compound & space group & theory & result \\
\hline
Co3Rh2Pd4 & C2/m, No. 12 & r2SCAN meta-GGA & volume 13.7 Å³/atom \\
HoNi4In & Cmmm, No. 65 & r2SCAN meta-GGA & density 9.59 g/cm³; energy above competing phases 75 meV/atom; states at Fermi level 0.62 per eV per atom \\